Calculated properties

compound	symmetry	functional	density of electronic states at εF [per eV per atom]
Gd2Pt4ZnSi3	P-4m2, #115	r²SCAN	0.44
La3NiSi3	Imm2, #44	r²SCAN	0.63
ZrMoAl6	P4/mmm	r²SCAN	0.29
YSc4Si4	P212121	r²SCAN	0.74
Ba2Zn3Ga4Al	P-4m2	r²SCAN	0.34
Sr2Pd2Ga	Immm, #71	r²SCAN	0.42
TaNb2Te4S2	P3m1, #156	r2SCAN+rVV10	0.61
HfRhIrAl	F-43m	r²SCAN	0.65